{"compound": "tetragonal perovskite barium metatitanate", "system": "strontium at the titanium position", "method": "DD-RSH-CAM", "remark": "the perfect host is probably unstable at 0 K", "(0/2−) level relative to the valence band maximum [eV]": 1.28, "(0/2−) level's depth below the conduction band minimum [eV]": 3.03}
{"compound": "pristine GaAs (110) facet", "system": "Cl atom (in Cl2HSi; bonded to Si; one of 2 alike) of reacted SiHCl3 (split into Cl2HSi (on As) and Cl (on Ga)), coverage 0.74 per nm²", "method": "r2SCAN on r2SCAN+rVV10 geometries", "remark": "other products may be lower", "Cl Bader charge (ground state) [e]": -0.73, "Cl Bader charge (core-hole state, incl. hole charge) [e]": 0.02, "adsorbate Bader electron gain in the core-hole state (overstates charge transfer)": 0.47, "max–min spread in initial-state Cl 2p3/2 chemical shifts among like atoms [eV]": 0.28}
{"compound": "zinc-blende GaP", "space_group": "F-43m", "system": "Pt on Ga's site, charge -3", "method": "r2SCAN meta-GGA", "q_Bader(P) averaged over 4 atoms 2.3 Å from the defect center [e]": -0.55, "q_Bader(Ga) averaged over 11 atoms 3.8 Å from the defect center [e]": 0.77}
{"compound": "O vacancy with added 2 F near the interface of SiO2 on Si(001) (model 2)", "system": "0.8 Å into the Si from interface 1", "method": "HSE06 hybrid DFT", "remark": "one site in one model; not checked against measurements", "passivation energy relative to F2 molecules (negative if exothermic) with the Fermi level at Si midgap [eV]": -7.17, "passivation reaction energy (negative if exothermic) from 2 HF, releasing H2 (Fermi level at mid-gap of Si) [eV]": -1.36}
{"compound": "H interstitial in amorphous In-Zn-O (In:Zn = 1:1)", "system": "162-atom sample no. 4, Fermi level at the conduction band minimum, against ½H2", "method": "HSE06 hybrid DFT", "remark": "a learned potential made the glass; the activation energy is too high, to judge by measurements; corrected for the glass's own relaxation", "formation energy of the most stable site plus percolation barrier for migration, charge +1 [eV]": -0.10}
{"compound": "molybdenum monophosphide (MoP)", "space_group": "P-6m2", "system": "unsupported (0001) film with a thickness of 1.11 nm, made, 7 atomic layers, both faces Mo-terminated, with 5.5 Cl atoms/nm² adsorbed in an ordered layer on the top face, 300 K, current along [11-20]", "method": "PBEsol + non-self-consistent spin-orbit coupling on rescaled r2SCAN geometries", "remark": "not checked against measurements; the adsorbed atoms are so close that they probably repel and overlap", "width-normalised ballistic conductance for a chemical potential shift of -0.2 eV [G₀/nm]": 9.30, "width-normalised ballistic conductance for a chemical potential shift of -0.1 eV [G₀/nm]": 9.38, "width-normalised ballistic conductance for a chemical potential shift of +0.1 eV [G₀/nm]": 7.05, "width-normalised ballistic conductance for a chemical potential shift of +0.2 eV [G₀/nm]": 7.09}
{"compound": "an O vacancy near the interface of amorphous Al2O3 on ZnO(11-20)", "system": "3.5 Å into the amorphous Al2O3 from interface 2, at a site bonded to 3 Al", "method": "HSE06 hybrid DFT", "remark": "one site in one model; one charge is only metastable; not converged with the cell's size; this method missed its lab check; includes rebonding", "vertical trap level above E_V of ZnO, charge state 0 → +1 [eV]": 1.54, "E_relax after vertical transition (0 → +1) [eV]": 1.68, "1D configuration coordinate offset ΔQ, charge states +1/0 [amu^½ Å]": 7.4}
{"compound": "alpha-aluminum(III) oxide", "system": "yttrium at the aluminum position next to a hydrogen interstitial defect, charge 0, spin 1/2, about C1 symmetry", "method": "HSE06 hybrid DFT", "remark": "this charge is never the stable one", "total aluminum spin population [electrons]": 0.02, "total hydrogen spin population [electrons]": 0.66, "total oxygen spin population [electrons]": 0.32, "total yttrium spin population [electrons]": 0.00}
{"compound": "single Si vacancy at the Si-terminated (10-11) surface of C40 NbSi2", "system": "top atoms shifted to the lowest form found in the cut's own cell", "method": "r2SCAN meta-GGA", "remark": "not checked against measurements; its lowest form is 2 × Si vacancy plus Si adatom; a lower path may exist; this form of the face wouldn't be stable in equilibrium", "harmonic TST attempt frequency for the [010] hop [THz]": 22, "imaginary frequency of the transition state for diffusion along [010] (absolute value) [THz]": 4.2}
{"compound": "SiO2(101) (α-cristobalite, 4.9 single silanols/nm²)", "system": "reaction O-SiH2(NEt2)* + H2 → O-SiH3* + HNEt2 (co-reactant's ligand exchange; following O-H* + SiH2(NEt2)2 → O-SiH2(NEt2)* + HNEt2; the grafted Si is bonded to one O of the surface), 1.63 nm² cell", "method": "r2SCAN+rVV10", "remark": "charges from the smooth valence density", "effective Bader charge at the TS geometry of the Si atom taking part in the reaction [e]": 2.85, "effective Bader charge at the TS geometry of the N atom taking part in the reaction [e]": -1.44}
{"compound": "the aqueous cleavage of the Si-N bond of Si(OH)3-NHSiH3 (a cluster model of silicon nitride) by H3PO4", "system": "6 further explicit waters, etchant at 1 mol/L, associative path", "method": "PBE0-D3(BJ)/SMD//B3LYP-D4", "remark": "this method missed its lab check; the change with temperature is unreliable; ωB97M-V's Si-N barriers are far below those from measured etch rates", "lg(k/s⁻¹) per bond from Eyring theory at 80 °C and c(etchant) = 1 mol/L": 5.5, "lg(k/s⁻¹) per bond from Eyring theory at 160 °C and c(etchant) = 1 mol/L": 4.8}
{"compound": "pristine Ru(0001)", "system": "band of the rock of CH2 bonded to three Ru (mixed with the wag of CH2 bonded to three Ru; one mode per cell) at the reacting site after the step Me* → CH2* + H* (earlier: Me is adsorbed alone), 1.0 nm² cell", "method": "rev-vdW-DF2", "remark": "not checked against measurements; the product may have lower forms", "infrared intensity I_⊥ (per cell, field perpendicular to the surface plane) [km/mol]": 0.4}
{"compound": "amorphous oxide with a metal composition of In:Ga:Zn = 1:1:2", "system": "In atom (bonded to 5 O and 1 H; to 5 O without the defect; 1.95 Å from the defect) at an O vacancy holding one H (charge -1; as H on metal; the missing O was bonded to 2 In and 2 Zn; nearest metals Zn at 1.7 Å, Zn at 2.0 Å, In at 2.1 Å, In at 2.1 Å and In at 3.1 Å)", "method": "r2SCAN meta-GGA", "remark": "such values missed their lab check, which had only other elements; a learned potential made the glass; it may ionize in a larger cell; metals trap two of the electrons, and in HSE06 such forms are almost never as stable as charge +1; the sign means little, as η is near 1", "nuclear quadrupole interaction constant C_Q(¹¹⁵In) [MHz]": -154, "quadrupolar asymmetry parameter η_Q": 0.90}
{"compound": "alpha-quartz germanium(IV) oxide", "system": "germanium vacancy, net spin 1 μB at charge -1 and 0 μB at charge -2, in a metastable form at charge -1", "method": "DD-r2SCAN", "remark": "one charge is never the lowest (negative U); the carrier changes its orbital on the way; one vibration describes it poorly; such barriers missed their lab check, and real ones can be far lower", "height of the crossing point above the initial-state minimum in the configuration coordinate diagram, electron capture at q = -1 [eV]": 0.57, "nonradiative electron capture barrier in the Marcus approximation, charge state -1 before capture [eV]": 0.07, "Marcus barrier for hole capture in charge state -2 [eV]": 0.91}
{"compound": "subsurface N interstitial at the Si-terminated ZrSi2(021) surface", "system": "axes c < a < b, the most weakly bound atom of an adsorbed layer of 9.8 N atoms/nm² (6 per cell), with the others left on the surface, most stable site 2.58 to 5.16 Å deep", "method": "rev-vdW-DF2", "remark": "the layer reconstructs the surface, and other reconstructions may be lower", "ν_min(N) (lowest of 3 modes, fixed host) [cm^-1]": 451, "ν_mid(N) (middle of 3 modes, fixed host) [cm^-1]": 530, "N vibrational frequency (highest of three modes, frozen lattice) [cm^-1]": 557}
{"compound": "indium mononitride (InN)", "system": "phosphorus at the indium position, charge +2", "method": "PBEsol (partly with r2SCAN force constants) + T-matrix", "remark": "not checked against measurements; the defect's scattering is probably a little low; a charged defect's resonance can depend on the cell's size; the host's gap nearly or wholly closes in this functional", "minimum resonant phonon-scattering frequency, sharp or broad, from the phase shifts δ(ω) [THz]": 4.0}
{"compound": "amorphous In-Zn-O with In:Zn = 1:5", "system": "O atom (of those within 4 Å) whose 1s level changes most at interstitial H (charge -1)", "method": "HSE06 on r2SCAN geometries", "remark": "such values missed their lab check; a learned potential made the glass; some sites aren't minima in HSE06; some sites include a lasting rearrangement of the glass; most sites probably have a lower form", "average magnitude of C_Q = e²qQ/h for ¹⁷O across 24 sites [MHz]": 2.76, "minimum absolute nuclear quadrupole coupling constant C_Q of oxygen-17 among 24 sites [MHz]": 1.38, "24-site maximum of the magnitude of C_Q = eQV_zz/h for O-17 [MHz]": 5.74, "site-to-site variation in the absolute ¹⁷O quadrupole coupling constant C_Q (1σ, 24 sites) [MHz]": 1.02, "mean magnitude of the ¹⁷O quadrupolar coupling constant C_Q over the 3 sites coordinated by 1 In and 2 Zn [MHz]": 2.99, "mean magnitude of the ¹⁷O quadrupolar coupling constant C_Q over the 8 sites coordinated by 1 In and 3 Zn [MHz]": 2.68}
{"compound": "glassy GeSe", "system": "reaction Ge-Se + HF → Ge-F + H-Se of one molecule with one Ge-Se bond, at one 2.55 Å bond picked for a low transition state, with the attacked Ge bonded to 2 Se, and the leaving Se to 2 Ge at an angle of 107° to the bond, in the product", "method": "r2SCAN+rVV10", "remark": "a learned potential made the glass; the attacked bond doesn't fully break", "Ge(attacked)–Se(leaving) distance [Å]": 2.74, "Ge···F separation of the attacked centre and the guest molecule's F [Å]": 1.88, "F–H distance (F from the molecule, H the transferred atom) [Å]": 2.59, "distance between the leaving Se and the transferred H [Å]": 1.49}
{"compound": "wurtzite AlN", "space_group": "P63mc", "system": "Y on Al's site next to a vacancy of N, charge 0, spin 1/2, about Cs symmetry, nucleus: N with 4 Al at 1.87 to 1.90 Å, 3.68 Å from the atom with the most spin, mean of 2 alike", "method": "PBEsol on HSE06 geometries", "isotropic hyperfine parameter A_iso of ¹⁴N [MHz]": 14.8, "dipolar hyperfine coupling T of ¹⁴N (A∥ = A_iso + 2T) [MHz]": 1.80, "net unpaired spin inside the atomic Voronoi polyhedron [electrons]": 0.042}
{"compound": "(110) surface of silicon with every outermost atom terminated by a single hydrogen atom", "system": "etch step (*Si)(*SiH)SiBr2 + HBr(g) → (*Si)SiBr3 + *SiH2 (HBr breaking the Si-Si chain bond; once the site has reacted with 1 HBr), 1.25 nm² cell", "method": "r2SCAN+rVV10", "remark": "its k-points omit Γ, so the gap may be too wide", "HOMO level of the slab before the etch step (E_vac = 0) [eV]": -5.57, "E_LUMO (slab, before reaction, vs. vacuum) [eV]": -3.58}
{"compound": "Zn on Pd's site in amorphous Pd80Si20", "system": "mean over sites", "method": "RPBE on r2SCAN geometries", "remark": "not checked against measurements; a learned potential made the glass; some hops end in hardly any well; only 2 sites gave a value; sites were chosen for an easy hop of the host's atom", "energy barrier for hopping into an adjacent Pd vacancy [eV]": 0.13}
{"compound": "amorphous oxide with a metal composition of In:Ga:Zn = 1:2:1", "system": "nearest metal to an H on metal at an O vacancy holding two H (charge 0)", "method": "HSE06 on r2SCAN geometries", "remark": "such values missed their lab check; a learned potential made the glass; some sites include a lasting rearrangement of the glass", "maximum absolute ⁷¹Ga quadrupolar coupling constant C_Q among 9 sites where that atom is Ga [MHz]": 26.5, "site-to-site variation (1σ) in the magnitude of the ⁷¹Ga nuclear quadrupole coupling constant C_Q among 9 gallium sites [MHz]": 6.8, "mean absolute ⁷¹Ga quadrupolar coupling constant C_Q for the 5 GaO_3H_1 sites [MHz]": 20.3, "mean absolute ⁷¹Ga quadrupolar coupling constant C_Q for the 4 GaO_4H_1 sites [MHz]": 17.4}
{"compound": "cubic Sc2O3", "space_group": "Ia-3", "system": "Cl migration by the interstitial mechanism, path: the lowest for long-range travel, charge +1", "method": "HSE06 hybrid DFT", "remark": "a rival form or path lies close; not checked against measurements", "ΔP_min, lowest principal value of the transition-state elastic dipole tensor less the orientational average of the ground-state one (P > 0 for expansion) [eV]": -12.6, "intermediate principal component of the activation elastic dipole, saddle point minus orientation-averaged ground state (positive if it expands the crystal) [eV]": -9.7, "maximum eigenvalue of the elastic dipole difference P_saddle − ⟨P_gs⟩, with ⟨ ⟩ the average over orientations (positive = expansive) [eV]": 8.0}
{"compound": "gas-phase proton-transfer reaction Ta(CH3O)3(NH2)2 + NH3 → Ta(CH3O)2(NH2)3 + CH3OH", "method": "PW6B95-D3(BJ)//ωB97X-D3(BJ)", "remark": "the same calculation in ωB97M-V missed its lab check on transition metals' reaction enthalpies", "enthalpy of reaction at 298 K [kJ/mol]": 57.3}
{"compound": "amorphous oxide with a metal composition of In:Ga:Zn = 3:1:1", "system": "O atom (bonded to 3 In; 3.65 Å from the defect) at an O vacancy (charge +2; the missing O was bonded to 2 In, 1 Ga and 1 Zn; nearest metals Zn at 2.3 Å, In at 2.5 Å, In at 2.7 Å, Ga at 2.9 Å and In at 3.1 Å)", "method": "r2SCAN meta-GGA", "remark": "such values missed their lab check; a learned potential made the glass", "C_Q (e²qQ/h) of ¹⁷O [MHz]": 4.61, "quadrupolar asymmetry parameter η_Q": 0.69}
{"compound": "pristine Rh(111)", "system": "band of the rock of CH3 bonded to C (mixed with the twist of CH2 bonded to C and two Rh; the 3rd highest in wavenumber of 3 such; one mode per cell) at the reacting site before the step Et* + H* → C2H6 (earlier: C2H6 dissociates at a bond to H), 1.0 nm² cell", "method": "GGA-PBEsol", "remark": "such values missed their lab check in r2SCAN+rVV10", "harmonic frequency [cm^-1]": 830}
{"compound": "a 2-atom Sn cluster on monolayer MoSe2", "system": "lowest flat-lying form", "method": "r2SCAN+rVV10", "minimum intra-cluster Sn-Sn bond length [Å]": 2.81, "d_min(Se_surf) [Å]": 2.69, "overall charge state of the cluster from Bader charge analysis [e]": 0.33, "Hirshfeld-partitioned net spin moment on the supported cluster [μ_B]": 0.0, "adhesion energy relative to the free cluster frozen in its supported geometry (positive = bound) [eV]": 1.27}
{"compound": "missing oxygen atom with 2 added hydrogen atoms near the interface of SiO2 with the polar faces of GaN", "system": "2.5 Å into the amorphous SiO2 from interface 1, the Ga face, (0001), of GaN against SiO2", "method": "TASK", "remark": "one site in one model; shallow levels aren't counted; the passivant doesn't stay bonded at the defect; the defect moves or rebonds away from this site", "stable defect charge at E_F − E_V = 0, with E_V that of GaN [e]": 4, "equilibrium charge state with E_F at the conduction band edge of GaN [e]": 0.00}
{"compound": "monoclinic gallium sesquioxide", "system": "iridium at the gallium position, charge +2, spin 1, on the Ga site with 6 O at a mean 2.00 Å, about Cs symmetry, nucleus: O with 1 Ir at 1.91 Å and 2 Ga at 1.92 Å, 1.91 Å from the atom with the most spin", "method": "PBEsol on HSE06 geometries", "isotropic ¹⁷O hyperfine constant A_iso [MHz]": -5.74, "A_dip(¹⁷O) (A∥ = A_iso + 2A_dip) [MHz]": -12.3, "¹⁷O NQCC [MHz]": 4.91, "net unpaired spin inside the atomic Voronoi polyhedron [electrons]": 0.217}
{"compound": "P-4m2 phase of InAlP2 with cadmium substituted for 6.25% of its aluminum atoms (6.8×10²⁰ dopants per cm³)", "system": "ordered alloy, periodic array of neutral dopants, at the undoped r2SCAN lattice", "method": "r2SCAN meta-GGA", "remark": "not checked against measurements", "SOC-induced change in E_VBM − E_F (undoped host, rigid-band approximation, same hole concentration) [eV]": 0.025}
{"compound": "amorphous oxide with a metal composition of In:Ga:Zn = 5:1:6", "system": "O atom (bonded to 3 In and 1 Zn; 3.84 Å from the defect) at an O vacancy with one H 3.3 Å away (charge -1; as H on metal; the missing O was bonded to 2 In and 2 Zn; the metals nearest to the vacant site are In at 1.6 Å, Zn at 1.8 Å, Zn at 2.0 Å, Zn at 2.3 Å and Zn at 3.6 Å)", "method": "r2SCAN meta-GGA", "remark": "not checked against measurements; a learned potential made the glass; it may ionize in a larger cell; metals trap two of the electrons, and in HSE06 such forms are almost never as stable as charge +1; without the cell's charged background, about 0.2 eV higher per unit of positive charge; with the core hole its sign may differ", "initial-state contribution to the O 1s binding energy shift from the average over O atoms in the defect-free film [eV]": 0.05, "defect-induced initial-state shift in the O 1s binding energy of the same atom [eV]": -0.03}
{"compound": "amorphous oxide with a metal composition of In:Ga:Zn = 2:1:2", "system": "Ga atom (bonded to 5 O; 3.69 Å from the defect) at interstitial H (charge +1; as a hydroxyl; nearest metals Ga at 2.4 Å, Zn at 2.4 Å, Ga at 2.9 Å, Zn at 3.0 Å and In at 3.3 Å)", "method": "r2SCAN meta-GGA", "remark": "not checked against measurements; a learned potential made the glass; without the cell's charged background, about 0.2 eV higher per unit of positive charge; with the core hole its sign may differ", "initial-state contribution to the Ga 1s binding energy shift from the average over Ga atoms in the defect-free film [eV]": 0.17, "defect-induced initial-state shift in the Ga 1s binding energy of the same atom [eV]": 0.04}